Computed values

When Ca2BN (P21/c) is calculated with r²SCAN, the volume is 18.9 Å³/atom.

When Ti₄CN₃ (I4/mmm) is calculated with r2SCAN-L, the calculated band gap is 0.00 eV.

We ran r²SCAN on KYSiS₄ (P2₁) and found that its energy of formation is -1.65 eV/atom.

We ran r2SCAN+rVV10 on KBa₂O (Cmme) and found that its bulk modulus is 7 GPa.

We ran rev-vdW-DF2 on Ba₂IrGa (R3m) and found that its calculated band gap is 0.00 eV.

When ScP₅O₁₄ (Pnma) is calculated with r²SCAN, the volume is 11.9 Å³/atom.

When Fe₃Al₈ (C2/c) is calculated with r²SCAN, the ratio of the second-greatest to the greatest of the three principal plasma energies is 0.86, the share of sunlight that a flat surface absorbs is 50 %, the transmittance of daylight through a film 10 nm thick is 22 %, the plasmonic quality −ε1/ε2 at 633 nm is 0.00, the reflectance at 633 nm is 50 % and the contrast of the reflectance between polarisations at 633 nm is 6 points.

When ScTi₅N₄ (C2/m) is calculated with r²SCAN, the bulk modulus is 205 GPa.

We ran Boltzmann equation in r2SCAN on BaSr3Zr4O12 (Pm) and found that its share of the lattice thermal conductivity that is tunnelling between modes at 300 K by the Boltzmann equation in r2SCAN is 26.11 %, its ratio of the best direction's lattice thermal conductivity to the worst's at 300 K by the Boltzmann equation in r2SCAN is 1.12, its lattice thermal conductivity in its worst direction at 300 K by the Boltzmann equation in r2SCAN is 2.51 W/(m K), its mean width of the phonons, as a share of their frequency, in r2SCAN at 300 K is 3.8 % and its mean lattice thermal conductivity in r2SCAN at 300 K is 2.68 W/(m K).

We ran r2SCAN, from the optical spectrum on Na₂MgTl (P6₃/mmc) and found that its plasma energy of the free electrons is 4.30 eV.

We ran r²SCAN on CuInSeS (Cc) and found that its density is 5.27 g/cm³, its energy above competing phases is 2 meV/atom and its cohesive energy is 3.54 eV/atom.

We ran r2SCAN, with independent particles on Tb₅Zn₂Sb (I4/mcm) and found that its film's extinction coefficient k at 365 nm is 1.99 and its film's refractive index n at 365 nm is 2.23.

When the (0001) surface of KNaSO4 (P3m1) is calculated with r2SCAN+rVV10, the surface energy is 0.52 J/m2.

When CdZnTe₂ (I4̄2d) is calculated with r2SCANh, the electronic permittivity is 7.25, the lowest optical vibration at Γ is 44 cm⁻¹ and the highest vibration at Γ, with the longitudinal shift is 194 cm⁻¹.

We ran r²SCAN on the Th₂Tl (111) surface (I4/mcm) and found that its surface energy is 1.12 J/m2.

We ran r2SCAN+U on Bi₁₇W₃O₃₃ (P1) (remark: the magnetic order is undecided) and found that its largest atomic moment is 0.35 μB, its magnetisation is 0.01 T and its lead of parallel spins over the best other order is 0.0 meV per magnetic atom.

We ran r²SCAN on the Sm₂AlS (111) surface (Cmcm) and found that its work function is 3.16 eV.

We ran HSE06 on Bi₃AsTe₆ (R3m) and found that its calculated least direct gap is 0.50 eV.

We ran r²SCAN on MgBeS₂ (I4̄2d) and found that its lattice thermal conductivity along a at 300 K by the Boltzmann equation in r2SCAN is 25.52 W/(m K), its lattice thermal conductivity along b at 300 K by the Boltzmann equation in r2SCAN is 25.52 W/(m K), its lattice thermal conductivity along c at 300 K by the Boltzmann equation in r2SCAN is 21.45 W/(m K), its free path beyond which half of the heat is carried at 300 K by the Boltzmann equation in r2SCAN is 93.6 nm, its mean lattice thermal conductivity with one isotope of each element at 300 K by the Boltzmann equation in r2SCAN is 25.02 W/(m K) and its share of the heat-carrying phonons' scattering that is by four-phonon collisions at 300 K by the Boltzmann equation in r2SCAN is 5.5 %.

We ran r²SCAN on MnCo₄Ga₅ (P4/mmm) and found that its bulk modulus is 154 GPa.

We ran r2SCAN+rVV10 on Zn₄BeS₅ (I4̄m2) and found that its shear modulus is 40 GPa and its Young's modulus is 103 GPa.

We ran Eliashberg theory (on r2SCAN's linear response, with PBEsol's spin-orbit correction) on Ta₂WOs (Fm3̄m) and found that its Sommerfeld coefficient γ in r2SCAN, with any correction for spin-orbit coupling is 2.75 mJ/(mol K²), its superconducting temperature by anisotropic Eliashberg theory in r2SCAN, with any correction for spin-orbit coupling is 0.0 K, its electron-phonon coupling λ is 0.145, its superconducting temperature by isotropic Eliashberg theory in r2SCAN, with any correction for spin-orbit coupling is 0.0 K, its product of λ and the phonons' mean square energy in r2SCAN, with any correction for spin-orbit coupling is 59 meV² and its logarithmic mean energy of the phonons that couple is 18.3 meV.

When LaGa₂ (P6/mmm) is calculated with PBEsol, the density is 6.67 g/cm³, the energy above competing phases is -56 meV/atom and the states at Fermi level is 0.53 per eV per atom.

We ran HSE06 on KNdTe₂ (R3̄m) (remark: 4f levels left out) and found that its calculated band gap is 1.86 eV.

When La₂Cu₂In (P4/mbm) is calculated with r²SCAN, the density is 7.11 g/cm³, the energy above competing phases is 2 meV/atom, the cohesive energy is 3.98 eV/atom and the states at Fermi level is 0.69 per eV per atom.

We ran time-dependent r2SCAN on CeMn₂Si₂ (I4/mmm) and found that its main peak of electron energy loss by TDDFT is 16.5 eV.

We ran r²SCAN on Pb2PtO6 (P42/mnm) and found that its density is 10.02 g/cm³, its energy above competing phases is 38 meV/atom and its cohesive energy is 4.00 eV/atom.

We ran r2SCAN+rVV10 on NdOSe (Cmce) and found that its volume is 19.7 Å³/atom.

We ran r2SCAN+rVV10 on ZrAuGa (P6̄m2) and found that its net moment is 0.00 μB/atom.

When La₂MgO₄ (Cmce) is calculated with HSE06, the calculated least direct gap is 4.85 eV, the calculated band gap with spin-orbit coupling is 4.82 eV, the density is 6.34 g/cm³ and the energy above competing phases is 58 meV/atom.

We ran r²SCAN on Ti₅Be₃ (P4/mmm) and found that its energy of formation is -0.09 eV/atom.

When Sr₂Zn₃As₂O₂ (I4/mmm) is calculated with ensemble Monte Carlo (on r2SCAN's valleys corrected by HSE06) (remark: with imaginary phonons left out), the fall of the electrons' velocity between the field of its maximum and twice that field is 30 %, the maximum drift velocity of electrons is 1.66 10⁷ cm/s, the field at which electrons reach 90% of their maximum velocity is 77 kV/cm, the electron mobility along the field by Monte Carlo is 260 cm²/(V s), the field at the electrons' peak velocity is 100 kV/cm and the mean energy of electrons at 20 kV/cm is 0.045 eV.